First-principles data

crystal, symmetry, case, experimental value, functional, remark, result
Hf2ZrSiC4, R3m, -, -, PET-OMat-S (machine-learned potential), -, lowest ω_opt(Γ) (< 0 if imaginary) 52.16 cm^-1
W4C3, R-3m, -, -, MACE-MPA-0 (machine-learned potential), -, lowest ω_opt(Γ) (< 0 if imaginary) 41.54 cm^-1
ZnTiLa2Sb2O2, P-4m2, -, -, DFT (PBEsol), -, lowest ω_opt(Γ) (< 0 if imaginary) 65.70 cm^-1
PaRbF6, Cmme, -, -, PET-MAD-S 1.6+D3(BJ) (machine-learned potential), -, lowest ω_opt(Γ) (< 0 if imaginary) -83.13 cm^-1
HgBaSi, P63/mmc, -, -, DFT (r2SCAN), -, lowest ω_opt(Γ) (< 0 if imaginary) 50.86 cm^-1
Hf3ZrO8, I-42m, -, -, DFT (PBEsol), -, lowest ω_opt(Γ) (< 0 if imaginary) 66.71 cm^-1; ε_∞ (isotropic average) 5.282; polarization-averaged long-wavelength refractive index 2.298; birefringence n_∥ − n_⊥ relative to the optic axis -0.116
CaSr2I6, C2/m, -, -, PET-OMat-S+D3(BJ) (machine-learned potential), -, lowest ω_opt(Γ) (< 0 if imaginary) 19.12 cm^-1
Co6PdFe2, C2/m, -, -, SevenNet-0 (machine-learned potential), -, lowest ω_opt(Γ) (< 0 if imaginary) 81.11 cm^-1
Fe2Mn, Cmcm, -, -, DFT (PBEsol), -, lowest ω_opt(Γ) (< 0 if imaginary) 170.4 cm^-1
CrHf4C2N3, I4mm, -, -, MACE-MPA-0 (machine-learned potential), not the ground state, lowest ω_opt(Γ) (< 0 if imaginary) -63.67 cm^-1
Ba2SiO2S2, P21/m, -, -, MACE-MPA-0 (machine-learned potential), -, lowest ω_opt(Γ) (< 0 if imaginary) 39.78 cm^-1
C10H10Br6IN2P, C2/m, -, -, SevenNet-0+D3(BJ) (machine-learned potential), doubtful: it relaxed to a cell whose proportions differ from the given one's by over 8%, lowest ω_opt(Γ) (< 0 if imaginary) -105.2 cm^-1
TiPdSi, P-62m, -, -, DFT (PBEsol), -, lowest ω_opt(Γ) (< 0 if imaginary) 106.0 cm^-1
Mn2Pd5Sb, I4/mmm, -, -, PET-OMat-S (machine-learned potential), not the ground state, lowest ω_opt(Γ) (< 0 if imaginary) 83.03 cm^-1
CrSrLi2O4, I-42m, -, -, DFT (PBEsol), -, lowest ω_opt(Γ) (< 0 if imaginary) 174.3 cm^-1
In4SrBaO8, P1, -, -, MACE-MPA-0 (machine-learned potential), -, lowest ω_opt(Γ) (< 0 if imaginary) 64.95 cm^-1
C6H10N22O4, P-1, at 1.5 GPa, -, HSE06+D3(BJ), -, lowest ω_opt(Γ) (< 0 if imaginary) 39.35 cm^-1
L12-ordered AgCu3, -, -, -, PET-OMat-S (machine-learned potential), -, lowest ω_opt(Γ) (< 0 if imaginary) 119.3 cm^-1
C6F8O4, P-1, 4.5 GPa, -, r²SCAN+D3(BJ), -, lowest ω_opt(Γ) (< 0 if imaginary) 78.01 cm^-1
Rb2TeO4, I4/mmm, -, -, SevenNet-0 (machine-learned potential), -, lowest ω_opt(Γ) (< 0 if imaginary) 87.81 cm^-1
AlGaHg2Cl4, Cm, -, -, DFT (PBEsol), -, lowest ω_opt(Γ) (< 0 if imaginary) 20.44 cm^-1; ε_∞ (isotropic average) 6.214; polarization-averaged long-wavelength refractive index 2.493
SnAuBa, Pmmm, -, -, DFT (PBEsol), -, lowest ω_opt(Γ) (< 0 if imaginary) 41.58 cm^-1
CoPt2AgAl4, Pmmm, -, -, MACE-MPA-0 (machine-learned potential), -, lowest ω_opt(Γ) (< 0 if imaginary) 15.10 cm^-1
ZnCu2Hf, P4/mmm, lattice fixed to that of TiCu2Zn, -, DFT (PBEsol), -, lowest ω_opt(Γ) (< 0 if imaginary) 123.1 cm^-1
Ca2ScVO6, P4/mmm, -, -, PET-OMat-S (machine-learned potential), -, lowest ω_opt(Γ) (< 0 if imaginary) -395.4 cm^-1
cotunnite (PbCl2), Pnma, -, "electronic permittivity 4.5 (square of refractive index), refractive index 2.2 (cotunnite, at 589 nm)", DFT (r2SCAN), -, lowest ω_opt(Γ) (< 0 if imaginary) 24.57 cm^-1; ε_∞ (isotropic average) 4.555; polarization-averaged long-wavelength refractive index 2.134
PbCr7, I4/mmm, -, -, DFT (PBEsol), doubtful, lowest ω_opt(Γ) (< 0 if imaginary) 113.1 cm^-1
CrRe4Si3, I4/mcm, -, -, SevenNet-0 (machine-learned potential), -, lowest ω_opt(Γ) (< 0 if imaginary) -47.39 cm^-1
GaTaY, P4/nmm, -, -, PET-MAD-S 1.6 (machine-learned potential), -, lowest ω_opt(Γ) (< 0 if imaginary) 92.50 cm^-1
Ni4Fe3Si, I4/mmm, -, -, PET-OMat-S (machine-learned potential), -, lowest ω_opt(Γ) (< 0 if imaginary) 136.3 cm^-1
hcp Ni, P63/mmc, -2% biaxial strain in the (10-10) plane, -, DFT (LDA), -, lowest ω_opt(Γ) (< 0 if imaginary) 156.4 cm^-1
Pd3Ni3V2, Fmmm, -, -, MACE-MPA-0 (machine-learned potential), -, lowest ω_opt(Γ) (< 0 if imaginary) 36.77 cm^-1